Simulation summary

GGA-PBEsol predicts that TaMoPt6 (space group P-6m2) (remark: without LO-TO splitting) has a highest-frequency Γ mode without LO–TO splitting of 197 1/cm. PET-OMat-S (machine-learned potential) gives ordered Cd0.75Zn0.25Se (space group Amm2) (+1.2% shear strain between [010] and [100]) an elastic strain energy of 0.147 meV/atom and a tangential stress of 0.133 GPa.